Calculated properties

LaHCl2 (R3m), atomically thin sheet, 1L by rVV10 → theoretical electronic band gap 4.11 eV
LaZnAl2Si (I4mm), Sr substituting for La, 1 out of 9 by r²SCAN → substitution energy E_sub 0.72 eV
Hf2Zr3TiN6 (C2/m), V substituting for Hf, 1 in 6 by HSE (remark: doubtful: the cells may be in different spin or electronic states, so their differences needn't come from the stated change) → substitution energy E_sub 0.68 eV
Ca2CrNbO6 (P21/c), (010) surface, 11.0 Å film by GGA-PBEsol (remark: not the ground state) → maximum atom-resolved spin moment 2.362 Bohr magnetons